crystal & system & method & remark & Hf–O bond length [Å] & distance from Hf to its nearest bonded N neighbour [Å] & longest Hf–N bond length [Å] & minimum Hf–O bond distance to the substrate [Å] & distance from Hf to the farthest surface O atom bonded to it [Å] & height h above the top non-H atom of the adsorbate-free slab [Å] \\
\hline
α-cristobalite SiO$_{2}$ (101) with silanol number α$_{OH}$ = 4.9 nm⁻² (single silanols) & Hf atom (in C7H19HfN2O; bonded to O and 2 N, and to 2 O of the surface) of the adsorbed product of the step O-Hf(NEtMe)3* + MeOH → O-Hf(NEtMe)2(OMe)* + HNEtMe (earlier: Hf(NEtMe)4 binds at O-H and loses NEtMe as HNEtMe), surface coverage 0.61 nm⁻² & r2SCAN+rVV10 & the product may have lower forms & 1.99 & 2.02 & 2.03 & 1.98 & 2.56 & 1.4 \\